Simulation summary

## solid La(bipy)(hfac)3, molecular crystal, space group P-1, 4 formula units per primitive cell, hypothetical packing copied from the Tb analogue, an ordered model of a disordered crystal
rev-vdW-DF2 results
average lanthanum–oxygen bond length: 2.489 Å
average lanthanum–nitrogen bond length: 2.655 Å
closest approach of fluorine and hydrogen atoms in different molecules: 2.34 Å
closest approach of fluorine and carbon atoms in different molecules: 3.05 Å
shortest intermolecular F···F distance: 2.75 Å
closest approach of lanthanum and fluorine atoms in different molecules: 4.26 Å

## a-Ga2O3, O atom (neighbours Ga at 1.83 Å (which has 4 O), Ga at 1.89 Å (5 O), Ga at 2.14 Å (5 O); 1.59 Å from the defect) at an O vacancy (charge +2; the missing O was bonded to 3 Ga; nearest metals Ga at 1.4 Å, Ga at 2.0 Å, Ga at 2.3 Å, Ga at 2.7 Å and Ga at 3.3 Å), 1 eV broadening, energy scale calibrated to ZnO's measured peak
LAK with a full core hole on r2SCAN geometries results
remark: not checked against measurements; a learned potential made the glass
oxygen K-edge photoabsorption cross section at peak 1 of 4: 0.84 Mb
X-ray absorption cross-section σ at the 2nd of 4 O K-edge peaks: 0.75 Mb
O K-edge NEXAFS cross section at the 3rd of 4 maxima: 0.91 Mb
peak absorption cross section σ_peak at the oxygen K edge (4th peak out of 4): 0.60 Mb